formula; symmetry; system; functional; density of states within about 0.2 eV of the Fermi level [states/eV per atom]
orthorhombic Ni1 Sb1 Se1; Pmn2_1, no. 31; on the lattice of CuSbSe; HSE06; 0.508